First-principles data

Calculations on the surface reaction SiCl4* → SiCl3* + Cl* on the Ni-terminated δ-Ni2Si(100) surface (axes b < a < c) with r²SCAN+rVV10//rev-vdW-DF2 (remark: not checked against measurements) yield an energy change of the surface reaction, each species adsorbed on its own of -1.18 eV.

With RPBE//rev-vdW-DF2, we obtain for the reaction Ir(cod)(Cp)* + O* → Ir(Cp)* + cyclo[CH(O)CH2CH2CHCHCH2CH2CH]* on Ir(211) (cod: 1,5-cyclooctadiene) (remark: this method puts whole depositions too far uphill) an energy change of the surface reaction, each species adsorbed on its own of -2.10 eV.

With rev-vdW-DF2//r²SCAN+rVV10, we obtain for the reaction [C5HF6O2]* + Ru(tmm)(CO)3 → [C5HF6O2]Ru(tmm)(CO)2* + CO (Ru(tmm)(CO)3 = tricarbonyl(trimethylenemethane)ruthenium) at a full inhibitor layer of hexafluoroacetylacetone (enol) (bound by Hhfac → C5HO2F6* + ½ H2; 2.7 per nm²) on Cu(111) (clean surface) (A = 1.48 nm² per cell) (remark: not checked against measurements) a reaction energy with the products still adsorbed, referenced to the separated reactants of 1.57 eV.

Calculations on Rh(CH2CHCH2)* + O* -> Rh* + CH2CHCH2O* on rhodium(111) with rev-vdW-DF2 (remark: this method puts whole depositions too far uphill) yield an energy change of the surface reaction, each species adsorbed on its own of 0.88 eV.

With optB88-vdW//rev-vdW-DF2, we obtain for P2(a) → 2 P(a), IrAl(110), Al/Ir termination (remark: not checked against measurements; an adsorbate's atoms are at most weakly bonded to each other) an energy change of the surface reaction, each species adsorbed on its own of -0.04 eV.

With rev-vdW-DF2//r²SCAN+rVV10, we obtain for the reaction MoOCl4 → MoOCl3* + Cl* at a full inhibitor layer of (dimethylamino)trimethylsilane (bound by SiMe3(NMe2) → SiC5H14N* + ½ H2; 2.0 per nm²), less one molecule per cell, on bare Mo(110) (1.54 nm² cell) (remark: not checked against measurements) a reaction energy with the products still adsorbed, referenced to the separated reactants of -6.95 eV.

Calculations on the reaction [C2H3O2]* + Ru(EtCp)2 → EtCp* + [C2H3O2]Ru(EtCp) (Ru(EtCp)2 = bis(ethylcyclopentadienyl)ruthenium) at a full inhibitor layer of acetic acid (bound by AcOH + OH* → C2H3O2* + H2O; 3.4 per nm²) on a-SiO2 (4.1 OH/nm²) (A = 1.45 nm² per cell) with rev-vdW-DF2//r²SCAN+rVV10 (remark: not checked against measurements; one patch of a glass that a learned potential made; the slab has a lower form) yield a reaction energy with the products still adsorbed, referenced to the separated reactants of 1.88 eV and an energy of the separated products relative to the separated reactants of 2.83 eV.

Calculations on the reaction O-H* + Ru(chd)(CO)3 → O-Ru(CO)3(chd·H)* (Ru(chd)(CO)3 = tricarbonyl(1,3-cyclohexadiene)ruthenium) on a-Ta2O5 (4.7 OH/nm²) (A = 1.27 nm² per cell) with rev-vdW-DF2//r²SCAN+rVV10 (remark: not checked against measurements; one patch of a glass that a learned potential made; other bonds change too; the slab has a lower form) yield a reaction energy with the products still adsorbed, referenced to the separated reactants of -0.50 eV.

With rev-vdW-DF2//r²SCAN+rVV10, we obtain for the reaction SnH3* → SnH* + H2(g) (elimination from an adsorbed fragment; the group's H leaves with one of its own H atoms) at two bonded surface atoms (Si-SnH3 and Si-H) on otherwise H-covered Si(110) (1.25 nm² cell) (remark: not checked against measurements; the surface rearranged as it relaxed) an energy of reaction to the separated products of 0.34 eV, a reaction energy with products still adsorbed of 0.26 eV and a desorption energy E_des (gaseous product) of 0.08 eV.

With optB88-vdW//r²SCAN+rVV10, we obtain for the reaction O-[C8H11O2Si]* + Hf(NMe2)4 → O-Hf(NMe2)3* + [C8H11O2Si]NMe2* (Hf(NMe2)4 = tetrakis(dimethylamido)hafnium) at a full inhibitor layer of trimethoxy(phenyl)silane (bound by SiPh(OMe)3 + H* → SiC8H11O2* + CH4O; 2.5 per nm²), less one molecule per cell, on a-HfO2 (6.7 OH/nm²) (A = 1.19 nm² per cell) (remark: not checked against measurements; one patch of a glass that a learned potential made; the reference layer relaxed to a lower form) a reaction energy with the products still adsorbed, referenced to the separated reactants of -0.07 eV.

With RPBE//rev-vdW-DF2, we obtain for CH2CHCH2* + O* → CH2CHCH* + OH* on Ni(111) (remark: not checked against measurements) an energy change of the surface reaction, each species adsorbed on its own of 0.25 eV.

Calculations on the reaction iPr-amd* + O* → CH3CH(CH2)NC(CH3)NCH(CH3)CH3* + OH* on Co(0001) (iPr-amd: N,N'-diisopropylacetamidinate) with RPBE//rev-vdW-DF2 (remark: not checked against measurements) yield an energy change of the surface reaction, each species adsorbed on its own of 0.60 eV.

Calculations on the reaction APTES → C9H22NO3Si* + H* (by N-H scission; APTES = (3-aminopropyl)triethoxysilane) on a-Al2O3 (7.2 OH/nm²) (A = 1.11 nm² per cell) with rev-vdW-DF2//r²SCAN+rVV10 (remark: not checked against measurements; one patch of a glass that a learned potential made; the slab has a lower form) yield a reaction energy with the products still adsorbed, referenced to the separated reactants of -0.87 eV.

Calculations on the reaction Si-Si + H2O → Si-OH + H-Si of one molecule with one Si-Si bond in Si-rich a-SiN:H with 13 at.% H (Si52N56H16 model) (at one 2.37 Å bond picked for a low product, with the attacked Si bonded to 3 N and 1 Si, and the leaving Si to 3 N and 1 Si at angles of 98°, 98° and 117° to the bond) with PBE0-D3(BJ) on r²SCAN+rVV10 geometries (remark: the same calculation in r2SCAN+rVV10 missed its lab check on reaction energies; the glass is a bond-switching model) yield a ΔE_r with respect to the isolated gas molecule and the empty glass host (exothermic if < 0) of -2.86 eV.

With r²SCAN+rVV10//rev-vdW-DF2, we obtain for the reaction Ru(Me-amd)* + H* → Ru* + HMe-amd* on Ru(10-11) (HMe-amd: N,N'-dimethylacetamidine, Me-amd: N,N'-dimethylacetamidinate) (remark: this method puts whole depositions too far uphill) an energy change of the surface reaction, each species adsorbed on its own of 0.25 eV.

Calculations on the elementary step NH3* → NH2* + H* at the Al/Sc-terminated (111) surface of Al3Sc with r²SCAN+rVV10//rev-vdW-DF2 (remark: not checked against measurements) yield an energy change of the surface reaction, each species adsorbed on its own of -0.50 eV.

With r²SCAN on r²SCAN+rVV10 geometries, we obtain for the reaction Si-CH3 + NH3 → Si-NH2 + CH4 of one molecule with one Si-CH3 bond in porous OSG (SiCOH) with CH3/Si = 2/3 (Si27C18O45H54 cell) (single typical site: bond length 1.84 Å, Si under attack with 3 O and 1 C neighbors, departing C with 3 H and 1 Si neighbors and angles to the bond of 109°, 111° and 112°) (remark: the same calculation in r2SCAN+rVV10 missed its lab check on reaction energies; the glass is a bond-switching model) a reaction energy E_rxn (w.r.t. the isolated molecule and bare glass, by-product outgassed, negative if downhill) of -0.69 eV.

Calculations on SiCl2F2* → SiCl2F* + F* on the Si-terminated TaSi2(10-12) surface with optB88-vdW//rev-vdW-DF2 (remark: not checked against measurements) yield an energy change of the surface reaction, each species adsorbed on its own of -0.36 eV.

With optB88-vdW//rev-vdW-DF2, we obtain for the splitting of SiBr3N(CH3)2* into N(CH3)2* and SiBr3* on the NbSi2(10-12) surface with silicon as the outermost layer (remark: not checked against measurements) an energy change of the surface reaction, each species adsorbed on its own of -1.10 eV.

Calculations on the reaction C=C + H2O → C(OH)-CH of one molecule with one C=C bond in hydrogenated amorphous carbon (a-C:H, 36 at.% H, C96H54 cell) (at one 1.34 Å bond picked as typical, with the attacked C bonded to 1 H and 2 C, and the double bond's other C to 1 H and 2 C at angles of 119° and 121° to the bond) with PBE0-D3(BJ) on r²SCAN+rVV10 geometries (remark: the same calculation in r2SCAN+rVV10 missed its lab check on reaction energies; the glass is a bond-switching model) yield a ΔE_r with respect to the isolated gas molecule and the empty glass host (exothermic if < 0) of 0.31 eV.

With rev-vdW-DF2//r²SCAN+rVV10, we obtain for the reaction BH3(g) + H* → BH2* + H2(g) (exchange with a surface group; the two bonds swap partners) at a surface Ge atom on hydrogen-passivated germanium (110) surface (A = 1.36 nm² per surface cell) (remark: not checked against measurements) an overall reaction energy, from separated reactants to separated products of -0.32 eV.

With RPBE//rev-vdW-DF2, we obtain for the reaction Ru(acac)2(CO)* → Ru(acac)2* + CO* on Al-terminated RuAl(100) (acac: acetylacetonate) (remark: this method puts whole depositions too far uphill) an energy change of the surface reaction, each species adsorbed on its own of 0.92 eV.

With optB88-vdW//rev-vdW-DF2, we obtain for the reaction SiHBr2* → SiHBr* + Br* on Si/Ti-terminated C54-TiSi2(131) (axes a < b < c) (remark: not checked against measurements) an energy change of the surface reaction, each species adsorbed on its own of -0.79 eV.

Calculations on the COOH* fragmentation step giving CO* + OH* on a CoSi2(110) slab with an Co/Si mixed termination with RPBE//rev-vdW-DF2 (remark: not checked against measurements) yield an energy change of the surface reaction, each species adsorbed on its own of -1.17 eV.

With rev-vdW-DF2//r²SCAN+rVV10, we obtain for the reaction O-H* + O-SiH2Cl* → (O)2SiH2* + HCl (later ligand exchange; following O-H* + SiH2Cl2 → O-SiH2Cl* + HCl; the grafted Si is bonded to one O of the surface) on amorphous InGaZnO4 with 6.9 OH per nm² (1.16 nm² cell) (remark: not checked against measurements; may be largely strain; one patch of a glass that a learned potential made) an energy of reaction to the separated products of 0.52 eV, a reaction energy with products still adsorbed of 0.15 eV and a desorption energy E_des (gaseous product) of 0.37 eV.

Calculations on the elementary step CHNH2* → CHNH* + H* at the N/Ti-terminated (100) surface of TiN with optB88-vdW//rev-vdW-DF2 (remark: not checked against measurements) yield an energy change of the surface reaction, each species adsorbed on its own of 0.08 eV.